ordered Bi2Te2Se0.5S0.5 in P2/m; HSE06+D3; computed smallest direct gap 0.718 eV
BaCu2SiTe4 in I222; HSE06; computed band gap 0.76 eV
UAsTe in P4/nmm, +4.5% biaxial strain in the (001) plane; MACE-MPA-0 (machine-learned potential); energy relative to the unstrained cell 34.95 meV/atom; mean in-plane stress, positive in tension 4.785 GPa
ordered Si0.5Ge0.3Sn0.2 in Cm; GFN1-xTB (tight binding); bulk modulus 78 GPa